CH2C(CH)CH2/Ru(10-15) by rev-vdW-DF2 => shortest interfacial C–Ru bond, adsorbate C to surface Ru 2.10 Å, shortest interfacial H–Ru bond, adsorbate H to surface Ru 1.78 Å, d_max(C-H) within the adsorbate 1.25 Å, largest C-C bond length inside the adsorbate 1.49 Å